First-principles data

At the AM05 level, neutral V_Sr in SrZnSi (P6_3/mmc, #194) (24 atoms/cell) shows a density of states within about 0.4 eV of the Fermi level of 0.424 states/eV per atom.
According to PBEsol+DMFT, the (0001) face of Co2AlGe2 (P-3m1, #164) (d_slab = 9.4 Å) has a largest lasting moment of a d shell in the paramagnet of 0.097 μB, a largest instantaneous moment of a d shell of 1.366 μB and a mass enhancement of the quasiparticles of 1.246.
According to DFT (r2SCAN), As_Bi in BiInMn2O6 (R3, #146) (substitution level 1/4) has a substitution energy of 1.3 eV.
At the PET-MAD-S 1.6 (machine-learned potential) level, AuSn4Sb3 (Pmn21) shows a shear modulus (Hill average) of 8.03 GPa, a Young's modulus (Hill average) of 22.54 GPa, a Poisson's ratio (Hill average) of 0.404, a longitudinal speed of sound in a polycrystal of 2.857 km/s, a transverse speed of sound in a polycrystal of 1.149 km/s and an elastic Debye temperature of 118.0 K.
According to PET-OMat-S (machine-learned potential), a nanosheet of V2CS2 (P-3m1, #164) (1L) (remark: doubtful: it includes the strain energy of another functional's geometry) has an energy of formation of -0.8 eV/atom.
At the DFT-PBEsol level, the (110) face of RbPS3 (Immm, #71) (d_slab = 10.7 Å) shows an ionization energy of 5.2 eV.
According to PET-MAD-S 1.6 (machine-learned potential), Ta6CuPd3 (Amm2) has an energy of formation of -0.2 eV/atom.
At the SevenNet-0 (machine-learned potential) level, the (101) face of La2Ni2Ag (P4/mbm, #127) (d_slab = 8.5 Å) shows a surface energy of 0.9 J/m2.